First-principles data

We ran HSE06, on the structure from r2SCAN+U on trititanium pentoxide (space group Cc, No. 9) and found that its high-frequency relative permittivity is 6.01.
We ran r2SCAN+rVV10 on OsTa4Sb4 (space group I4/m, No. 87) and found that its cell volume per atom is 21.3 A^3/atom.
When MnGeO4 (space group Cmmm) is calculated with hybrid DFT (HSE06), the calculated direct gap E_g^dir is 2.62 eV.
When W4Ta5B2 (space group P4/mbm, No. 127) is calculated with DFT (r2SCAN), the E_f is -0.22 eV/atom.
We ran r2SCAN+rVV10 on a neutral Bi vacancy defect in BiNd2O2 (space group I4/mmm, No. 139) (at the Bi-rich extreme) and found that its defect formation energy is 1.30 eV.
We ran r2SCAN+rVV10 on a (201)-oriented surface of Y2Ca2LiAsS4 (space group C2/m, No. 12) and found that its γ_surf is 0.74 J/m2.
We ran r2SCAN+rVV10 on As2Se2S (space group R-3m, No. 166) and found that its elastic shear modulus is 27 GPa and its Young's modulus (Y) is 66 GPa.
We ran r2SCAN+U on MoLi4O5 (space group P-1, No. 2) and found that its proportion of the positive part of the thermal expansion coefficient α at 300 K cancelled by phonons with Grüneisen parameter γ < 0, from r2SCAN with a Hubbard U correction is 6 %.